Computed values

- CuMg4Si (space group I422, No. 97): HSE06 density of states within about 0.2 eV of the Fermi level 0.306 states/eV per atom
- Ni4RhTa (space group F-43m, No. 216), under biaxial strain of +1.5% in the (001) plane, other dimensions fixed: r2SCAN+rVV10 density of states within about 0.2 eV of the Fermi level 1.060 states/eV per atom, energy relative to the unstrained cell 9.956 meV/atom, mean in-plane stress, positive in tension 8.493 GPa
- BaAl2Sn3 (space group P6/mmm): WC (remark: doubtful) density of states within about 0.2 eV of the Fermi level 0.526 states/eV per atom
- As2Cu3Y (space group P-3m1, No. 164): revTPSS density of states within about 0.2 eV of the Fermi level 0.086 states/eV per atom
- ordered PdIn0.5Al0.5 (space group P4/mmm, No. 123): LAK density of states within about 0.2 eV of the Fermi level 0.320 states/eV per atom
- GaNi2Ti (space group P4/mmm, No. 123): MS0 density of states within about 0.2 eV of the Fermi level 0.709 states/eV per atom, mean Fermi velocity 3.172 10⁵ m/s
- MoP (space group P-6m2), +2% biaxial strain in the (11-20) plane, other dimensions held: r²SCAN density of states within about 0.2 eV of the Fermi level 0.394 states/eV per atom, mean Fermi velocity 6.124 10⁵ m/s, Drude plasma energy (mean over directions) 5.305 eV, resistivity times mean free path, ρλ (mean over directions) 11.82 10⁻¹⁶ Ω m², energy relative to the unstrained cell 20.19 meV/atom, mean in-plane stress, positive in tension 10.72 GPa
- AgHfNb (space group P4/nmm, No. 129): HSE06 density of states within about 0.2 eV of the Fermi level 0.628 states/eV per atom